First-principles data

## NaAlAsH in P63mc
PET-MAD-S 1.6 (machine-learned potential) results
elastic constant C44: 20.52 GPa
Poisson's ratio (Hill average): 0.204
longitudinal speed of sound in a polycrystal: 5.091 km/s
transverse speed of sound in a polycrystal: 3.105 km/s
elastic Debye temperature: 384.8 K

## Rb3AuC4N4 in R3c
r2SCAN results
volume: 22.2 Å³ per atom

## CuSiSO2 in Pmc21
PBEsol+D3 results
density of states within about 0.2 eV of the Fermi level: 0.464 states/eV per atom

## Ge5Si2C in Cmm2, at 8 GPa
HSE06 results
lowest optical phonon at the zone centre (negative if imaginary): 85.61 cm⁻¹